cubic aluminum arsenide, neutral vacant aluminum site (Va_Al), 54-atom cell, As-rich; DFT-PBE (remark: doubtful); defect formation energy: 2.87 eV
TiSnTe4 (P2/m), neutral Ti vacancy, 24-atom cell, from the pure elements; PBE+D3(BJ); defect formation energy: 3.06 eV
cubic indium phosphide (F-43m, cubic), neutral vacant phosphorus site (Va_P), 32-atom cell, P-rich; DFT-PBEsol; defect formation energy: 2.68 eV
TaNbO5 (C2/m, monoclinic), neutral vacant niobium site (Va_Nb), 28-atom cell, from the pure elements; LAK (remark: doubtful: it includes the strain energy of another functional's geometry); defect formation energy: 13.10 eV